Relaxed structures from a DFT study of the Zn vacancy at the Se core of the 30° Shockley partial in ZnSe (F-43m)

They can include metastable forms and reference structures, such as a clean host or a free molecule. Learned potentials proposed many of the starting structures, and made any amorphous part.

The defect in the dipole's cell (Se288Zn287, charge -2), relaxed in r2SCAN:
575
Lattice="21.4935 -19.6491 0.9503 20.2659 19.6491 -1.1305 0 0 16.0278" pbc="T T T"
Se 11.009 9.387 -0.544
Zn 27.247 10.282 -0.518
Se 27.252 12.698 -0.481
Se 15.697 6.117 -0.384
Zn 24.957 6.986 -0.41
Se 17.994 9.388 -0.38
Se 24.945 9.419 -0.428
Zn 13.331 10.176 -0.442
Zn 20.306 10.214 -0.376
Se 13.359 12.661 -0.438
Se 20.322 12.666 -0.354
Zn 15.69 13.458 -0.365
Zn 22.644 13.512 -0.384
Zn 22.718 3.691 -0.267
Se 22.668 6.136 -0.349
Zn 17.998 6.925 -0.348
Se 22.68 15.953 -0.316
Zn 18.084 16.756 -0.271
Se 25.253 -0.421 -0.064
Zn 13.623 0.32 -0.07
Zn 20.607 0.408 -0.078
Zn 27.493 0.469 -0.088
Se 23.124 -3.682 0.101
Zn 18.437 -2.863 0.094
Zn 25.427 -2.881 0.126
Se 16.161 -3.688 0.164
Se 30.205 -3.625 0.233
Se 11.393 -0.331 0.154
Se 13.923 -6.968 0.336
Zn 30.189 -6.135 0.322
Zn 11.514 -2.698 0.331
Zn 9.306 -6.082 0.551
Se 9.267 -3.695 0.607
Zn 32.558 -2.919 0.572
Se 37.234 -3.722 0.659
Zn 4.756 -2.822 0.753
Se 39.687 -0.431 0.803
Se 4.826 -0.386 0.865
Se 32.767 -0.419 0.852
Zn 37.416 0.411 0.854
Zn 2.572 0.419 0.95
Se 37.583 2.859 1.058
Zn 5.145 3.652 1.182
Zn 33.085 3.797 1.201
Se 33.071 6.207 1.27
Zn 30.744 0.672 1.404
Se 9.846 2.744 1.403
Zn 7.519 6.923 1.359
Se 30.755 3.035 1.452
Zn 12.096 3.555 1.549
Se 12.185 6.087 1.525
Zn 28.414 7.042 1.46
Se 28.413 9.457 1.471
Zn 26.111 13.557 1.529
Se 26.135 6.163 1.589
Zn 14.485 6.893 1.604
Se 14.504 9.378 1.569
Se 21.475 9.402 1.626
Zn 16.819 10.187 1.62
Zn 23.782 10.249 1.581
Se 16.846 12.654 1.639
Se 23.792 12.686 1.608
Se 16.954 2.85 1.721
Se 23.901 2.86 1.746
Zn 19.236 3.667 1.745
Zn 26.158 3.732 1.663
Se 19.19 6.125 1.663
Zn 21.486 6.953 1.652
Zn 19.171 13.479 1.654
Se 19.216 15.935 1.724
Zn 21.555 16.78 1.697
Se 21.794 -0.419 1.941
Se 28.712 -0.407 1.941
Zn 17.127 0.392 1.924
Zn 24.064 0.417 1.921
Se 14.88 -0.421 1.98
Se 24.252 -16.767 2.102
Zn 19.649 -15.949 2.132
Se 19.633 -3.683 2.105
Zn 21.925 -2.871 2.091
Se 19.707 -13.497 2.209
Se 26.664 -13.503 2.217
Zn 22.039 -12.677 2.189
Se 22.048 -10.217 2.214
Zn 24.373 -9.413 2.227
Se 17.389 -6.95 2.235
Se 24.359 -6.944 2.195
Zn 26.677 -6.151 2.237
Zn 19.688 -6.129 2.186
Se 26.642 -3.672 2.15
Zn 28.963 -2.897 2.194
Zn 14.944 -2.85 2.158
Zn 15.13 -12.642 2.292
Se 15.111 -10.217 2.328
Se 29.015 -10.229 2.304
Zn 17.419 -9.386 2.252
Se 31.356 -6.946 2.347
Zn 12.754 -6.104 2.337
Se 12.69 -3.709 2.302
Zn 31.343 -9.446 2.396
Zn 10.465 -9.369 2.481
Se 10.453 -6.96 2.527
Zn 33.693 -6.185 2.511
Se 33.736 -3.698 2.578
Zn 8.196 -2.685 2.641
Se 5.874 -3.673 2.736
Zn 36.093 -2.908 2.666
Se 8.275 -0.312 2.703
Se 36.232 -0.439 2.844
Zn 40.864 0.416 2.816
Se 1.375 -0.412 2.942
Zn 6.055 0.374 2.919
Zn 33.992 0.461 2.877
Zn 36.482 3.715 3.074
Se 6.268 2.879 3.198
Se 34.152 2.885 3.183
Zn 8.686 3.641 3.276
Zn 31.915 7.03 3.291
Se 8.655 6.141 3.388
Se 29.594 6.235 3.449
Zn 29.554 3.832 3.472
Zn 10.997 6.878 3.504
Se 11.009 9.386 3.465
Zn 27.244 10.279 3.485
Se 27.242 12.697 3.521
Se 13.423 2.807 3.6
Se 15.687 6.104 3.621
Zn 24.956 6.985 3.596
Se 17.99 9.382 3.627
Se 24.943 9.419 3.578
Zn 13.33 10.175 3.564
Zn 20.302 10.21 3.63
Se 13.358 12.659 3.57
Zn 15.69 13.457 3.642
Zn 22.642 13.507 3.619
Se 27.336 2.891 3.672
Zn 15.703 3.625 3.696
Zn 22.717 3.69 3.74
Se 22.667 6.135 3.658
Zn 17.989 6.917 3.658
Se 20.32 12.663 3.653
Se 22.675 15.949 3.691
Zn 18.082 16.756 3.735
Se 20.44 2.855 3.763
Se 11.477 -0.558 3.883
Se 18.334 -0.419 3.945
Se 25.253 -0.423 3.943
Zn 20.602 0.406 3.928
Zn 27.492 0.468 3.919
Zn 13.63 0.348 3.992
Se 20.769 -16.778 4.128
Zn 23.118 -15.954 4.107
Se 23.124 -3.683 4.108
Zn 18.434 -2.864 4.099
Zn 25.427 -2.883 4.133
Se 23.178 -13.49 4.19
Zn 18.574 -12.666 4.22
Zn 25.523 -12.694 4.216
Se 25.532 -10.216 4.237
Zn 20.889 -9.402 4.218
Se 20.866 -6.949 4.192
Zn 16.21 -6.119 4.24
Zn 23.176 -6.144 4.192
Se 16.157 -3.69 4.16
Se 30.205 -3.623 4.241
Se 16.252 -13.496 4.284
Se 18.573 -10.22 4.25
Zn 13.949 -9.388 4.34
Zn 27.862 -9.422 4.3
Se 13.922 -6.971 4.33
Se 27.864 -6.933 4.257
Zn 30.189 -6.133 4.332
Zn 11.586 -2.843 4.397
Se 11.632 -10.204 4.465
Zn 9.293 -6.105 4.542
Se 9.276 -3.705 4.605
Zn 32.558 -2.918 4.58
Se 37.233 -3.723 4.666
Zn 4.75 -2.846 4.747
Se 39.685 -0.43 4.809
Zn 9.413 0.295 4.791
Se 4.788 -0.402 4.89
Se 32.768 -0.419 4.859
Zn 37.414 0.412 4.861
Zn 2.537 0.429 4.963
Se 37.582 2.86 5.066
Zn 5.126 3.677 5.178
Zn 33.085 3.795 5.208
Se 9.797 2.783 5.327
Se 33.071 6.205 5.275
Zn 30.744 0.67 5.411
Zn 7.51 6.924 5.383
Se 30.755 3.033 5.459
Zn 12.142 3.506 5.549
Se 12.161 6.041 5.527
Zn 28.413 7.038 5.465
Se 28.41 9.453 5.475
Zn 26.105 13.534 5.54
Se 26.133 6.161 5.595
Zn 14.467 6.867 5.608
Se 14.493 9.356 5.574
Se 21.47 9.397 5.633
Zn 16.809 10.174 5.626
Zn 23.777 10.241 5.588
Se 16.84 12.643 5.645
Se 23.785 12.678 5.616
Se 16.946 2.843 5.723
Zn 19.232 3.662 5.75
Zn 26.158 3.729 5.67
Se 19.183 6.12 5.669
Zn 21.481 6.948 5.659
Zn 19.165 13.472 5.66
Se 19.21 15.929 5.73
Zn 21.547 16.775 5.703
Se 23.9 2.858 5.753
Se 21.792 -0.421 5.947
Se 28.712 -0.408 5.948
Zn 17.134 0.387 5.935
Zn 24.063 0.415 5.927
Se 14.884 -0.432 6.004
Se 24.241 -16.764 6.114
Zn 19.649 -15.948 6.14
Se 19.632 -3.685 6.111
Zn 21.924 -2.872 6.096
Se 19.707 -13.496 6.217
Se 26.654 -13.493 6.232
Zn 22.038 -12.678 6.197
Se 22.047 -10.217 6.222
Zn 24.372 -9.415 6.238
Se 17.387 -6.951 6.241
Se 24.358 -6.946 6.204
Zn 26.676 -6.153 6.25
Zn 19.687 -6.131 6.192
Se 26.642 -3.674 6.159
Zn 14.971 -2.864 6.165
Zn 28.962 -2.898 6.202
Zn 15.129 -12.641 6.299
Se 15.109 -10.216 6.335
Se 29.013 -10.232 6.32
Zn 17.418 -9.387 6.258
Zn 31.342 -9.451 6.405
Se 31.355 -6.95 6.355
Zn 12.768 -6.162 6.355
Se 12.733 -3.767 6.356
Zn 10.463 -9.382 6.483
Se 10.451 -6.972 6.521
Zn 33.691 -6.188 6.519
Se 33.735 -3.701 6.586
Zn 8.193 -2.825 6.637
Se 5.855 -3.692 6.743
Zn 36.091 -2.909 6.673
Se 8.238 -0.411 6.835
Zn 40.852 0.416 6.827
Se 36.231 -0.44 6.851
Zn 5.996 0.391 6.895
Zn 33.991 0.461 6.885
Se 1.361 -0.416 6.954
Zn 36.48 3.715 7.082
Se 6.251 2.862 7.196
Se 34.151 2.885 7.191
Zn 8.654 3.571 7.323
Zn 31.915 7.025 7.297
Se 8.658 6.083 7.39
Zn 29.554 3.829 7.478
Se 29.593 6.232 7.455
Zn 10.993 6.854 7.513
Se 11.004 9.363 7.47
Zn 27.242 10.266 7.493
Se 27.239 12.684 7.53
Se 13.416 2.79 7.616
Se 15.677 6.094 7.627
Zn 24.953 6.979 7.603
Se 17.983 9.375 7.633
Se 24.939 9.413 7.585
Zn 13.324 10.162 7.569
Zn 20.296 10.204 7.637
Se 13.354 12.648 7.576
Zn 15.685 13.45 7.648
Zn 22.636 13.499 7.628
Se 27.336 2.89 7.678
Zn 15.705 3.618 7.7
Zn 22.715 3.687 7.746
Se 22.664 6.132 7.664
Zn 17.982 6.91 7.664
Se 20.314 12.657 7.659
Se 22.666 15.942 7.696
Zn 18.078 16.752 7.742
Se 20.437 2.852 7.768
Se 11.468 -0.572 7.864
Se 25.252 -0.423 7.949
Zn 20.604 0.404 7.936
Zn 27.492 0.467 7.925
Se 18.335 -0.422 7.956
Zn 13.634 0.331 8.008
Se 20.767 -16.779 8.138
Zn 23.116 -15.954 8.125
Se 23.123 -3.684 8.114
Zn 18.444 -2.867 8.109
Zn 25.426 -2.882 8.14
Se 23.175 -13.491 8.201
Zn 18.572 -12.666 8.228
Zn 25.519 -12.695 8.238
Se 25.53 -10.219 8.25
Zn 20.886 -9.402 8.225
Se 20.864 -6.949 8.199
Zn 16.214 -6.126 8.249
Zn 23.174 -6.144 8.198
Se 16.167 -3.695 8.175
Se 30.204 -3.627 8.249
Se 16.249 -13.495 8.292
Se 18.57 -10.22 8.257
Zn 27.864 -9.434 8.321
Se 27.864 -6.943 8.268
Zn 30.187 -6.137 8.34
Zn 13.951 -9.4 8.355
Se 13.927 -6.983 8.359
Zn 11.578 -2.868 8.392
Se 11.632 -10.209 8.469
Zn 9.298 -6.144 8.547
Se 9.282 -3.745 8.613
Zn 32.556 -2.921 8.588
Se 37.229 -3.729 8.672
Zn 4.738 -2.857 8.764
Se 39.679 -0.434 8.818
Se 4.791 -0.414 8.882
Se 32.767 -0.421 8.867
Zn 37.41 0.411 8.87
Zn 9.534 0.26 8.996
Zn 2.54 0.422 8.967
Se 37.58 2.858 9.073
Zn 5.14 3.655 9.219
Zn 33.084 3.796 9.216
Se 9.822 2.762 9.349
Se 33.069 6.207 9.285
Zn 30.744 0.67 9.419
Zn 7.532 6.867 9.412
Se 30.755 3.034 9.466
Se 12.163 6.039 9.539
Zn 28.413 7.034 9.473
Se 28.411 9.449 9.482
Zn 12.169 3.514 9.587
Se 26.133 6.158 9.602
Zn 14.47 6.865 9.62
Se 14.491 9.353 9.582
Se 21.465 9.392 9.639
Zn 16.807 10.172 9.634
Zn 23.773 10.233 9.596
Se 23.777 12.669 9.623
Zn 26.097 13.518 9.552
Se 16.944 2.842 9.729
Zn 26.158 3.728 9.677
Se 19.181 6.117 9.674
Zn 21.479 6.944 9.665
Se 16.837 12.641 9.652
Zn 19.162 13.47 9.668
Se 19.207 15.927 9.736
Zn 21.544 16.773 9.713
Se 23.9 2.858 9.758
Zn 19.231 3.66 9.756
Zn 17.133 0.389 9.942
Zn 24.065 0.415 9.934
Se 14.881 -0.437 10.01
Se 21.795 -0.421 9.953
Se 28.712 -0.408 9.955
Se 24.25 -16.771 10.124
Zn 19.646 -15.949 10.15
Se 19.635 -3.686 10.122
Zn 21.926 -2.873 10.105
Se 19.703 -13.497 10.225
Se 26.662 -13.513 10.242
Zn 22.034 -12.677 10.207
Se 22.043 -10.217 10.229
Zn 24.367 -9.413 10.246
Se 24.356 -6.945 10.211
Zn 19.688 -6.132 10.201
Se 26.641 -3.672 10.165
Zn 14.973 -2.87 10.174
Zn 28.961 -2.898 10.208
Zn 15.128 -12.643 10.31
Se 29.019 -10.273 10.328
Zn 17.417 -9.389 10.268
Se 17.388 -6.953 10.252
Zn 26.674 -6.151 10.255
Se 15.108 -10.218 10.352
Zn 31.338 -9.464 10.411
Se 31.353 -6.961 10.361
Zn 12.76 -6.147 10.372
Se 12.723 -3.745 10.367
Zn 10.467 -9.392 10.49
Se 10.455 -6.984 10.53
Zn 33.688 -6.194 10.525
Se 33.733 -3.706 10.592
Zn 8.159 -2.826 10.623
Zn 36.09 -2.912 10.68
Se 5.837 -3.712 10.751
Zn 40.855 0.414 10.831
Se 8.261 -0.465 10.879
Se 36.23 -0.442 10.859
Zn 6.049 0.347 10.882
Zn 33.991 0.46 10.893
Se 1.363 -0.419 10.957
Zn 36.48 3.713 11.089
Se 6.28 2.828 11.216
Se 34.15 2.885 11.198
Zn 31.914 7.031 11.308
Zn 8.706 3.442 11.419
Se 8.676 6.011 11.415
Zn 29.554 3.831 11.487
Se 29.593 6.235 11.464
Zn 10.986 6.85 11.529
Se 11.003 9.36 11.477
Zn 27.242 10.265 11.5
Se 27.241 12.679 11.538
Se 13.423 2.792 11.639
Se 15.683 6.097 11.635
Zn 24.954 6.978 11.61
Se 17.986 9.377 11.64
Se 24.939 9.411 11.592
Zn 13.323 10.162 11.577
Zn 20.298 10.205 11.644
Se 13.354 12.648 11.582
Zn 22.636 13.502 11.636
Se 27.336 2.891 11.686
Zn 15.706 3.62 11.711
Se 22.665 6.131 11.67
Zn 17.987 6.913 11.671
Se 20.314 12.658 11.666
Zn 15.685 13.451 11.656
Se 22.665 15.943 11.702
Se 20.439 2.853 11.773
Zn 22.717 3.687 11.753
Zn 18.081 16.753 11.75
Zn 20.608 0.405 11.94
Zn 27.493 0.468 11.933
Se 11.404 -0.491 11.981
Se 18.34 -0.421 11.958
Se 25.253 -0.422 11.956
Zn 13.62 0.301 12.009
Se 20.769 -16.781 12.144
Zn 23.119 -15.958 12.133
Se 23.124 -3.682 12.122
Zn 18.441 -2.866 12.118
Zn 25.427 -2.881 12.147
Se 23.175 -13.493 12.205
Zn 18.571 -12.666 12.237
Zn 25.519 -12.699 12.241
Zn 20.886 -9.402 12.233
Se 20.865 -6.949 12.207
Zn 23.174 -6.142 12.206
Se 16.164 -3.694 12.185
Se 16.25 -13.498 12.3
Se 18.571 -10.221 12.266
Se 25.531 -10.221 12.251
Zn 27.864 -9.435 12.313
Se 27.864 -6.944 12.268
Zn 16.211 -6.124 12.258
Zn 30.187 -6.138 12.344
Se 30.204 -3.628 12.254
Zn 13.946 -9.386 12.366
Se 13.92 -6.967 12.374
Zn 11.56 -2.824 12.389
Se 11.63 -10.203 12.484
Zn 9.302 -6.141 12.555
Se 9.279 -3.754 12.598
Zn 32.556 -2.921 12.593
Se 37.231 -3.728 12.68
Zn 4.739 -2.846 12.776
Se 39.685 -0.433 12.826
Se 4.802 -0.407 12.879
Se 32.767 -0.421 12.874
Zn 37.414 0.41 12.876
Zn 2.554 0.419 12.967
Se 37.582 2.857 13.08
Zn 5.151 3.654 13.222
Zn 33.084 3.797 13.224
Se 33.069 6.208 13.293
Zn 30.744 0.671 13.426
Zn 7.531 6.89 13.387
Se 9.902 2.734 13.473
Se 30.755 3.034 13.474
Zn 28.414 7.041 13.481
Se 28.413 9.456 13.493
Zn 12.193 3.572 13.617
Se 12.182 6.082 13.55
Se 26.135 6.162 13.61
Zn 14.488 6.888 13.629
Se 14.5 9.372 13.589
Se 21.467 9.393 13.646
Zn 16.817 10.183 13.641
Zn 23.774 10.232 13.603
Se 23.774 12.666 13.63
Zn 26.093 13.512 13.558
Se 16.952 2.852 13.739
Zn 26.158 3.731 13.684
Se 19.186 6.122 13.682
Zn 21.483 6.946 13.672
Se 16.843 12.65 13.659
Zn 19.169 13.476 13.676
Se 19.215 15.932 13.745
Zn 21.553 16.779 13.722
Se 23.901 2.86 13.766
Zn 19.237 3.665 13.763
Zn 17.15 0.401 13.947
Zn 24.064 0.417 13.942
Se 14.905 -0.433 13.998
Se 21.794 -0.419 13.961
Se 28.712 -0.407 13.962
Zn 10.34 0.208 14.029
Se 24.257 -16.771 14.127
Se 19.635 -3.684 14.129
Zn 21.926 -2.87 14.112
Zn 19.647 -15.949 14.155
Se 19.705 -13.497 14.231
Se 26.665 -13.509 14.239
Zn 22.036 -12.678 14.213
Se 22.046 -10.217 14.235
Zn 24.37 -9.414 14.25
Se 24.358 -6.945 14.216
Zn 19.689 -6.13 14.208
Se 26.642 -3.672 14.171
Zn 14.963 -2.864 14.185
Zn 28.962 -2.897 14.215
Zn 15.128 -12.642 14.316
Se 29.018 -10.255 14.322
Zn 17.418 -9.387 14.275
Se 17.389 -6.951 14.258
Zn 26.676 -6.152 14.258
Se 15.11 -10.217 14.355
Zn 31.34 -9.456 14.415
Se 31.354 -6.954 14.366
Zn 12.746 -6.108 14.382
Se 12.702 -3.703 14.374
Zn 10.465 -9.372 14.506
Zn 33.69 -6.19 14.531
Se 10.449 -6.963 14.553
Se 33.735 -3.702 14.598
Zn 8.145 -2.856 14.61
Zn 36.092 -2.91 14.687
Se 5.822 -3.725 14.756
Zn 40.866 0.414 14.839
Se 8.193 -0.528 14.872
Se 36.231 -0.44 14.866
Zn 6.059 0.414 14.874
Zn 33.992 0.46 14.898
Se 1.375 -0.414 14.965
Zn 36.481 3.714 15.095
Se 6.308 2.872 15.215
Se 34.152 2.885 15.204
Zn 31.914 7.034 15.314
Se 8.67 6.103 15.406
Zn 8.752 3.573 15.458
Zn 29.554 3.833 15.494
Se 29.594 6.236 15.471
Zn 10.996 6.88 15.541
Se 13.448 2.827 15.649
Se 27.337 2.892 15.693
Zn 15.72 3.641 15.724
Se 20.44 2.857 15.782
Se 18.339 -0.417 15.968
Se 20.771 -16.779 16.149
Zn 23.121 -15.957 16.133
Se 23.179 -13.492 16.21
Zn 18.573 -12.666 16.242
Zn 25.525 -12.697 16.241
Zn 20.888 -9.401 16.239
Se 20.867 -6.948 16.214
Zn 23.176 -6.142 16.212
Se 16.251 -13.497 16.305
Se 18.573 -10.22 16.272
Se 25.533 -10.218 16.256
Zn 27.865 -9.428 16.313
Se 27.865 -6.938 16.273
Zn 16.211 -6.118 16.263
Zn 13.947 -9.385 16.366
Se 11.631 -10.201 16.491
